| Compound | System | Theory | Remark | Result |
|---|---|---|---|---|
| a-In–Ga–Zn–O with cation ratio In:Ga:Zn = 2:3:1 | Zn atom (bonded to 5 O at 1.86 to 2.22 Å), non-defective cell, melt-quench realization 7 | HSE06 on r2SCAN geometries | such values missed their lab check; a learned potential made the glass | ⁶⁷Zn quadrupolar coupling constant C_Q -32.8 MHz |
| amorphous In-Zn-O with In:Zn = 1:2 | Zn atom (bonded to 4 O; to 5 O without the defect; 3.26 Å from the defect) at interstitial H (charge +1; as a hydroxyl; nearest metals Zn at 2.3 Å, Zn at 2.5 Å, Zn at 2.5 Å, In at 2.6 Å and Zn at 2.7 Å) | r2SCAN meta-GGA | such values missed their lab check; a learned potential made the glass | ⁶⁷Zn quadrupolar coupling constant C_Q 22.1 MHz; η (EFG) 0.20 |
| amorphous In-Ga-Zn oxide (In:Ga:Zn = 3:1:2) | Zn atom (bonded to 4 O; 2.37 Å from the defect) at interstitial H (charge -1; as a hydroxyl; nearest metals Zn at 2.4 Å, Zn at 2.5 Å, Ga at 2.9 Å, Ga at 3.2 Å and In at 3.3 Å) | HSE06 on r2SCAN geometries | such values missed their lab check; a learned potential made the glass; it may ionize in a larger cell; metals trap two of the electrons, and in HSE06 such forms are almost never as stable as charge +1; includes a lasting rearrangement of the glass | ⁶⁷Zn quadrupolar coupling constant C_Q 37.5 MHz |
| amorphous In-Ga-Zn oxide (In:Ga:Zn = 5:1:6) | Zn atom (bonded to 5 O; 3.40 Å from the defect) at interstitial H (charge -1; as H on metal; nearest metals Zn at 1.6 Å, Zn at 1.7 Å, In at 3.1 Å, In at 3.4 Å and Zn at 3.4 Å) | r2SCAN meta-GGA | such values missed their lab check; a learned potential made the glass; usually not the lowest form at this charge; includes a lasting rearrangement of the glass | ⁶⁷Zn quadrupolar coupling constant C_Q -9.3 MHz; η (EFG) 0.74 |
| amorphous In-Ga-Zn oxide (In:Ga:Zn = 1:3:6) | Zn atom (bonded to 4 O at 1.89 to 2.07 Å), defect-free, quenched sample 7 | r2SCAN meta-GGA | such values missed their lab check; a learned potential made the glass | ⁶⁷Zn quadrupolar coupling constant C_Q 15.4 MHz; η (EFG) 0.21 |
| a-In–Ga–Zn–O with cation ratio In:Ga:Zn = 2:1:3 | Zn atom (bonded to 4 O at 1.93 to 2.03 Å), non-defective cell, melt-quench realization 5 | HSE06 on r2SCAN geometries | such values missed their lab check; a learned potential made the glass | ⁶⁷Zn quadrupolar coupling constant C_Q 15.7 MHz |
| amorphous Ga-Zn oxide (Ga:Zn = 1:1) | Zn atom (bonded to 4 O; 3.22 Å from the defect) at an O vacancy with one H 3.9 Å away (charge -1; as H on metal; the missing O was bonded to 3 Ga; the metals nearest to the vacant site are Ga at 1.3 Å, Ga at 1.5 Å, Zn at 1.8 Å, Zn at 3.2 Å and Zn at 3.3 Å) | r2SCAN meta-GGA | such values missed their lab check; a learned potential made the glass; metals trap two of the electrons | ⁶⁷Zn quadrupolar coupling constant C_Q -13.0 MHz; η (EFG) 0.85 |
| amorphous Ga-Zn oxide (Ga:Zn = 1:2) | Zn atom (bonded to 4 O at 1.92 to 1.96 Å), defect-free, quenched sample 3 | r2SCAN meta-GGA | such values missed their lab check; a learned potential made the glass | ⁶⁷Zn quadrupolar coupling constant C_Q 20.5 MHz; η (EFG) 0.68 |
| a-In–Ga–Zn–O with cation ratio In:Ga:Zn = 1:4:1 | Zn atom (bonded to 4 O at 1.94 to 2.03 Å), non-defective cell, melt-quench realization 6 | HSE06 on r2SCAN geometries | such values missed their lab check; a learned potential made the glass | ⁶⁷Zn quadrupolar coupling constant C_Q -19.1 MHz |
| amorphous Ga-Zn-O with Ga:Zn = 5:1 | Zn atom (bonded to 4 O; 3.21 Å from the defect) at interstitial H (charge -1; as a hydroxyl; nearest metals Ga at 2.3 Å, Ga at 2.4 Å, Ga at 2.4 Å, Zn at 2.7 Å and Ga at 3.1 Å) | HSE06 on r2SCAN geometries | such values missed their lab check; a learned potential made the glass; metals trap two of the electrons; includes a lasting rearrangement of the glass | ⁶⁷Zn quadrupolar coupling constant C_Q -21.3 MHz |
| a-In–Ga–Zn–O with cation ratio In:Ga:Zn = 1:1:4 | Zn atom (bonded to 5 O at 1.98 to 2.16 Å), non-defective cell, melt-quench realization 5 | HSE06 on r2SCAN geometries | such values missed their lab check; a learned potential made the glass | ⁶⁷Zn quadrupolar coupling constant C_Q -12.3 MHz |
| a-In–Ga–Zn–O with cation ratio In:Ga:Zn = 3:1:1 | Zn atom (neighbours O at 1.90, 1.92 and 2.04 Å; H at 1.76 Å; nearest metal In at 3.03 Å; 1.71 Å from the defect) at an O vacancy holding one H (charge +1; as H on metal; the missing O was bonded to 2 In and 2 Zn; nearest metals Zn at 1.7 Å, Zn at 1.8 Å, In at 2.5 Å, In at 2.7 Å and Zn at 3.6 Å) | r2SCAN meta-GGA | such values missed their lab check; a learned potential made the glass | ⁶⁷Zn quadrupolar coupling constant C_Q -22.6 MHz; η (EFG) 0.78 |
| amorphous Ga-Zn-O with Ga:Zn = 1:5 | Zn atom (bonded to 4 O; 3.19 Å from the defect) at interstitial H (charge -1; as H on metal; nearest metals Zn at 1.7 Å, Zn at 1.7 Å, Ga at 2.9 Å, Zn at 3.2 Å and Zn at 3.2 Å) | HSE06 on r2SCAN geometries | such values missed their lab check; a learned potential made the glass; usually not the lowest form at this charge | ⁶⁷Zn quadrupolar coupling constant C_Q 22.5 MHz |
| amorphous In-Zn-O with In:Zn = 1:5 | Zn atom (bonded to 4 O at 1.98 to 2.13 Å), non-defective cell, melt-quench realization 5 | r2SCAN meta-GGA | such values missed their lab check; a learned potential made the glass | ⁶⁷Zn quadrupolar coupling constant C_Q 11.8 MHz; η (EFG) 0.40 |
| amorphous InGaZnO4 | Zn atom (bonded to 4 O; 3.50 Å from the defect) at interstitial H (charge -1; as H on metal; nearest metals Ga at 1.7 Å, Zn at 1.7 Å, Zn at 2.7 Å, Ga at 3.3 Å and Ga at 3.3 Å) | LAK on r2SCAN geometries | such values missed their lab check; a learned potential made the glass; usually not the lowest form at this charge; includes a lasting rearrangement of the glass | ⁶⁷Zn quadrupolar coupling constant C_Q 32.1 MHz |
| amorphous In-Zn-O with In:Zn = 1:3 | Zn atom (bonded to 4 O; 3.65 Å from the defect) at interstitial H (charge +1; as a hydroxyl; nearest metals Zn at 2.3 Å, In at 2.5 Å, In at 2.5 Å, In at 2.7 Å and In at 2.8 Å) | HSE06 on r2SCAN geometries | such values missed their lab check; a learned potential made the glass | ⁶⁷Zn quadrupolar coupling constant C_Q -6.3 MHz |
| amorphous In-Zn-O with In:Zn = 5:1 | Zn atom (bonded to 5 O; to 4 O without the defect; 3.37 Å from the defect) at an O vacancy holding two H (charge 0; as two H on metals; the missing O was bonded to 3 In; nearest metals In at 1.8 Å, In at 2.3 Å, In at 2.4 Å, In at 3.1 Å and In at 3.3 Å) | HSE06 on r2SCAN geometries | such values missed their lab check; a learned potential made the glass | ⁶⁷Zn quadrupolar coupling constant C_Q 28.6 MHz |
| amorphous Ga-Zn oxide (Ga:Zn = 2:1) | Zn atom (bonded to 4 O; 3.89 Å from the defect) at an O vacancy holding one H (charge +1; as H on metal; the missing O was bonded to 2 Ga and 1 Zn; nearest metals Ga at 1.6 Å, Zn at 2.4 Å, Ga at 2.4 Å, Ga at 3.1 Å and Ga at 3.1 Å) | LAK on r2SCAN geometries | such values missed their lab check; a learned potential made the glass | ⁶⁷Zn quadrupolar coupling constant C_Q 26.4 MHz |
| amorphous In-Ga-Zn oxide (In:Ga:Zn = 1:2:1) | Zn atom (with a share of the trapped electrons; neighbours O at 1.97, 2.02 and 2.22 Å; nearest metal Ga at 2.44 Å; 2.02 Å from the defect) at an O vacancy with one H 2.4 Å away (charge -1; as H on metal; the missing O was bonded to 3 Ga; the metals nearest to the vacant site are Ga at 1.4 Å, Zn at 2.0 Å, Ga at 2.3 Å, Zn at 3.0 Å and Ga at 3.2 Å) | LAK on r2SCAN geometries | such values missed their lab check; a learned potential made the glass; metals trap two of the electrons, and in HSE06 such forms are almost never as stable as charge +1; the sign means little, as η is near 1 | ⁶⁷Zn quadrupolar coupling constant C_Q -29.6 MHz; η (EFG) 0.89 |
| amorphous In-Ga-Zn oxide (In:Ga:Zn = 2:1:2) | Zn atom (bonded to 4 O; to 5 O without the defect; 3.47 Å from the defect) at interstitial H (charge -1; as H on metal; nearest metals Ga at 1.6 Å, Ga at 1.9 Å, Zn at 3.1 Å, In at 3.1 Å and Ga at 3.4 Å) | LAK on r2SCAN geometries | such values missed their lab check; a learned potential made the glass; usually not the lowest form at this charge; includes a lasting rearrangement of the glass | ⁶⁷Zn quadrupolar coupling constant C_Q 24.1 MHz |